DFT results

Q: What does PBEsol give for ZrGeSb (P4/nmm) (-1% axial strain in the [001] direction)?
A: The mean density of states in a window of roughly ±0.2 eV centred on E$_{F}$ is 0.332 states/eV per atom, the E(ε) − E(0) is 1.210 meV/atom and the uniaxial tensile stress (negative in compression) is -1.945 GPa.

Task: estimate the HSE06 result for SrPb$_{3}$S$_{4}$ (R$\bar{3}$m) (+1% axial strain in the [1$\bar{1}$00] direction).
Answer: computed band-gap energy 1.46 eV

Q: What does r2SCAN+rVV10 give for SrCa$_{2}$Ga (P4/mmm)?
A: The mean density of states in a window of roughly ±0.2 eV centred on E$_{F}$ is 0.821 states/eV per atom.

Q: What does PBEsol give for WNi$_{2}$ (Immm) (-1% (001) biaxial strain)?
A: The lowest q = 0 optical phonon frequency ν$_{opt}$ (minus sign if imaginary) is 149.8 cm^-1.

Q: What does r2SCAN+SOC give for MgZn$_{3}$Se$_{3}$Te (Amm2) (biaxially strained by +3% in the (001) plane, cell otherwise fixed)?
A: The computed band-gap energy is 1.41 eV.

Task: estimate the HSEsol result for BaCdPt$_{2}$Ga (I$\bar{4}$m2) (remark: without LO-TO splitting).
Answer: highest-frequency Γ mode without LO–TO splitting 168 cm^-1

Q: What does PBEsol give for ZnAl$_{2}$O$_{4}$ spinel (Fd$\bar{3}$m)?
A: The mean high-frequency relative permittivity is 3.484, the polarization-averaged long-wavelength refractive index is 1.867 and the n$_{e}$ − n$_{o}$ is 0.000.
Experiment gives ZnAl2O4 (Fd-3m) a refractive index of 1.805 (spinel, at 589 nm, artificial).

Q: What does r2SCAN give for In2Al5As6Sb (R3m) (-0.75% biaxial strain in the (0001) plane)?
A: The lowest q = 0 optical phonon frequency ν$_{opt}$ (minus sign if imaginary) is 27.58 cm^-1.

Task: estimate the vdW-DF-C09 result for RbKPdC$_{2}$ (P3m1).
Answer: formation energy from the elements 0.04 eV per atom

Task: estimate the optPBE-vdW result for BaZn$_{2}$GaSn (I4mm).
Answer: formation energy from the elements -0.42 eV per atom

Task: estimate the SevenNet-l3i5 (machine-learned potential) result for Sc$_{2}$O$_{2}$Se (P$\bar{3}$m1) (-1% axial strain in the [0001] direction).
Answer: volume per atom 14.7 Å^3/atom

Task: estimate the HSEsol result for NaLiCa$_{2}$AsP (Pm).
Answer: volume per atom 24.6 Å^3/atom

Task: estimate the PBEsol result for SnSi7 (P-4m2) (+1% biaxial strain in the (001) plane, other dimensions held).
Answer: computed band-gap energy 0.17 eV

Q: What does PET-MAD-S 1.6 (machine-learned potential) give for W$_{3}$Al$_{2}$ (P4/mbm)?
A: The volume per atom is 15.1 Å^3/atom.

Task: estimate the HSE06 result for Na$_{6}$B$_{2}$AsP$_{3}$ (R3).
Answer: computed band-gap energy 2.38 eV

Q: What does HISS give for CsSeO$_{4}$ (P$\bar{1}$)?
A: The computed minimum vertical band gap is 7.170 eV, the Hill-averaged shear modulus G$_{H}$ is 5.72 GPa, the VRH-averaged elastic modulus E is 14.65 GPa, the VRH Poisson's ratio is 0.280, the v$_{L}$ (polycrystal) is 2.288 km/s and the v$_{t}$ (polycrystal) is 1.265 km/s.